Calculated properties

Compound & Symmetry & Theory & Result \\
\hline
tetragonal Y2RhPd intermetallic & P4/mmm & r2SCAN meta-GGA & Y 4d contribution to N(E_F) in states per eV per Y atom 0.47; Rh 4d contribution to N(E_F) in states per eV per Rh atom 0.36; Pd 4d contribution to N(E_F) in states per eV per Pd atom 0.17 \\
monoclinic KHfPS5 & C2/m & r2SCAN+rVV10 & average volume per atom 25.7 Å³ per atom \\
hexagonal PrCdTl intermetallic & P6_3/mmc & r2SCAN meta-GGA & 450 nm reflectance 50 %; 550 nm reflectance 50 %; 633 nm reflectance 50 %; 650 nm reflectance 51 % \\
trigonal Cr6C2N & P-31m & r2SCAN meta-GGA & maximum ρλ over the transport axes 23.7 ×10⁻¹⁶ Ω m² \\